Task: estimate the r2SCAN meta-GGA result for MoSi5Ge6 (space group No. 156) (remark: without LO-TO splitting).
Answer: maximum zone-center phonon frequency (no LO-TO splitting) 409 1/cm

Task: estimate the PET-OMat-S (machine-learned potential) result for ZnLa2Ca (space group No. 123) (remark: without LO-TO splitting).
Answer: maximum zone-center phonon frequency (no LO-TO splitting) 136 1/cm

Task: estimate the DFT (PBEsol) result for Sb3Ga2PAs4 (space group No. 44) (remark: without LO-TO splitting).
Answer: maximum zone-center phonon frequency (no LO-TO splitting) 324 1/cm

Task: estimate the DFT (PBEsol) result for PtMo2W (space group No. 123) (remark: without LO-TO splitting).
Answer: maximum zone-center phonon frequency (no LO-TO splitting) 234 1/cm

Q: What does r2SCAN meta-GGA give for Al3CuNbTa (space group No. 160) (-2% [1-100] uniaxial strain) (remark: without LO-TO splitting)?
A: The maximum zone-center phonon frequency (no LO-TO splitting) is 567 1/cm.

Task: estimate the DFT-LDA result for SnZrCl6 (space group R-3) (+0.8% uniaxial strain along [0001]) (remark: without LO-TO splitting).
Answer: maximum zone-center phonon frequency (no LO-TO splitting) 331 1/cm

Q: What does r2SCAN meta-GGA give for TaLaBa2O6 (space group No. 225) (remark: without LO-TO splitting)?
A: The maximum zone-center phonon frequency (no LO-TO splitting) is 825 1/cm.

Q: What does DFT (PBEsol) give for Mg3BeSeTe3 (space group No. 156) (remark: without LO-TO splitting)?
A: The maximum zone-center phonon frequency (no LO-TO splitting) is 455 1/cm.

Q: What does SG4 give for SrAl2S4 (space group I422) (remark: without LO-TO splitting)?
A: The maximum zone-center phonon frequency (no LO-TO splitting) is 507 1/cm.

Task: estimate the r2SCAN meta-GGA result for Mo2TaTi (space group No. 216) (remark: without LO-TO splitting).
Answer: maximum zone-center phonon frequency (no LO-TO splitting) 267 1/cm

Q: What does DFT (PBEsol) give for Pt2RhRu (space group No. 123) (remark: without LO-TO splitting)?
A: The maximum zone-center phonon frequency (no LO-TO splitting) is 217 1/cm.

Q: What does PET-OMat-S (machine-learned potential) give for AlCuBe2Te4 (space group No. 121) (under an applied pressure of 4.5 GPa) (remark: without LO-TO splitting)?
A: The maximum zone-center phonon frequency (no LO-TO splitting) is 500 1/cm.